Calculated properties

| Crystal | Space group | Theory | Total IR intensity [km/mol] | Maximum polar-mode LO frequency ω_LO [cm-1] |
|---|---|---|---|---|
| beta-BiFeO3 | Pnma | r²SCAN+U and HSE06 | 6544 | 595 |